Task: estimate the r²SCAN on HSE06 geometries result for Os on Zr's site in monoclinic ZrO2 in P21/c (charge +1, spin 3/2, about C1 symmetry).
Answer: combined contribution of all oxygen atoms to the net spin magnetisation 0.90 electrons, combined contribution of all osmium atoms to the net spin magnetisation 2.02 electrons and combined contribution of all zirconium atoms to the net spin magnetisation 0.07 electrons

Task: estimate the DD-PBE0 on HSE06 geometries result for Rh(Ti) in rutile TiO2 in P4_2/mnm (+1 charge state, spin-1, near-Cs symmetry).
Answer: combined contribution of all oxygen atoms to the net spin magnetisation 0.99 electrons, combined contribution of all rhodium atoms to the net spin magnetisation 1.03 electrons and combined contribution of all titanium atoms to the net spin magnetisation -0.03 electrons

Task: estimate the r²SCAN on HSE06 geometries result for Sb(Y) in C-type Y2O3 (net charge -3, electron spin 1/2, host Y site with 6 bonds to O averaging 2.28 Å, symmetry close to C2) (remark: this charge is never the stable one).
Answer: combined contribution of all oxygen atoms to the net spin magnetisation 0.38 electrons, combined contribution of all antimony atoms to the net spin magnetisation 0.50 electrons and combined contribution of all yttrium atoms to the net spin magnetisation 0.12 electrons